- [Cu(CH3S)(H2O)2](aq), T-shaped, singlet, ligand bound by 1 thiol S; ligand, in any protonation state: methanethiolate: B3LYP-D4/C-PCM with 12 explicit outer waters mean bond length from Cu to the ligand's thiol S 2.201 Å, mean bond length from Cu to water 2.132 Å, number of hydrogen bonds donated to the outer waters 4, number of hydrogen bonds accepted from the outer waters 4